Computed values

| Formula | Symmetry | Method | Formation enthalpy [eV per atom] |
|---|---|---|---|
| Ta2WRe | Fm-3m | r2SCAN | -0.32 |